Simulation summary

r2SCAN ΔSCF on r2SCAN+rVV10 geometries run on Si(100)-(2×1) with the dangling bond of every dimer atom saturated by one H, Si atom (in C4H12NSi; bonded to 2 H and N, and to Si of the surface) of the adsorbed product of the step Si-H* + SiH2(NEt2)2 → Si-SiH2(NEt2)* + HNEt2, coverage = 0.85/nm2 (remark: its lab check passed, but had no case like this; the product may have lower forms) finished: core-level Si 2p3/2 binding energy (from the vacuum level of the adsorbate-free surface, calibrated to one measured line) = 104.92 eV, core-level Si 2p3/2 binding-energy shift (relative to the substrate's own line) = 1.07 eV, initial-state part of the Si 2p3/2 shift (relative to the substrate's own line) = -0.03 eV, final-state (screening) part of the Si 2p3/2 shift (relative to the substrate's own line) = 1.10 eV